Computed values

With CCSD(T)//ωB97X-D3(BJ), we obtain for the gas-phase dissociative electron attachment e⁻ + B2(OH)4 → HOBB(OH)2⁻ + OH (parent molecule: tetrahydroxydiboron) (remark: not checked against measurements; a ground state's spin is unsure) a thermochemical threshold energy at 0 K of 6.14 eV. With r2SCAN+rVV10//rev-vdW-DF2, we obtain for Al–ligand bond cleavage on Al-terminated Al₃Ta(110) (Al(CH₃CH(CH₂)CH₃)F* → AlF* + CH₃CH(CH₂)CH₃*) (remark: this method puts whole depositions too far uphill) a reaction energy (each species adsorbed separately) of 1.03 eV. Calculations on a substitutional nitrogen impurity (N_O) in low-density (5.53 g cm⁻³) amorphous InGaZnO₄ (oxygen position formerly bound to one gallium (1.85 Å) and two zinc atoms (1.87, 1.97 Å)) with HSE06 (remark: a learned potential made the glass; not checked against measurements, and a related check on crystals missed; one site in one model) yield a transition level above valence band (+1/-1) of 2.16 eV. Calculations on W migration by the vacancy mechanism in rock-salt TiN [Fm-3m] (path: the lowest for long-range travel, on Ti's site, paired with a vacancy of Ti) with r2SCAN (remark: a rival form or path lies close; not checked against measurements) yield a migration volume (positive if pressure raises the barrier) of 7.6 Å³, a slope of the migration barrier with tensile biaxial strain in the (001) plane (minimum over orientations) of -386 meV/%, a slope of the migration barrier with tensile biaxial strain in the (001) plane (maximum over orientations) of -138 meV/%, a slope of the migration barrier with tensile strain under uniaxial stress along [100] (minimum over orientations) of -158 meV/% and a slope of the migration barrier with tensile strain under uniaxial stress along [100] (maximum over orientations) of 45 meV/%.